Calculated properties

formula & space group & method & result \\
\hline
Cu15Ga4Si & P4/mmm & r²SCAN & states at the Fermi level per eV per atom of its element (Cu 3d) 0.089; states at the Fermi level per eV per atom of its element (Ga 4s) 0.064; states at the Fermi level per eV per atom of its element (Ga 4p) 0.46; states at the Fermi level per eV per atom of its element (Si 3p) 0.46 \\
tetragonal Sr2Pt4GeSi3 & P-4m2 & r²SCAN & electrons per atom (filled shells, Pt 5d) 9.0; band centre from the Fermi level (filled shells, Pt 5d) -4.06 eV; electrons per atom (filled shells, Ge 4s) 1.5; band centre from the Fermi level (filled shells, Ge 4s) -9.06 eV; electrons per atom (filled shells, Ge 4p) 3.0; band centre from the Fermi level (filled shells, Ge 4p) -3.70 eV \\
La6AmO12 & R-3 & r²SCAN & mean Bader charge (La) 2.14 e; mean Bader charge (Am) 2.51 e; mean Bader charge (O) -1.28 e \\
hexagonal HfV6P4 & P-6m2 & r²SCAN & mean Bader basin volume (Hf) 13.9 Å³; mean Bader basin volume (V) 10.4 Å³; mean Bader basin volume (P) 18.1 Å³ \\
rhombohedral Mg2NCl & R-3m & r2SCAN shifted to the HSE06 gap & refractive index at long wavelengths 2.01; electronic permittivity 4.04; refractive index at 589 nm 2.06; birefringence at long wavelengths 0.109; birefringence at 589 nm 0.119; Abbe number 27 \\
NiPdSe3 & P21/m & r²SCAN & colour CIELAB (L*) 76; colour CIELAB (a*) 1; colour CIELAB (b*) 5; colour CIELAB (C*) 5 \\
NaScSeS & R3m & r²SCAN & elastic constant (C11) 116 GPa; elastic constant (C12) 29.5 GPa; elastic constant (C13) 25.9 GPa; elastic constant (C33) 80.5 GPa; elastic constant (C44) 30.2 GPa; elastic constant (C14) 6.7 GPa \\
orthorhombic Ba3Sn4Bi4 & Immm & r2SCAN+rVV10 & reflectance (450 nm) 53 %; reflectance (550 nm) 54 %; reflectance (633 nm) 53 %; reflectance (650 nm) 52 % \\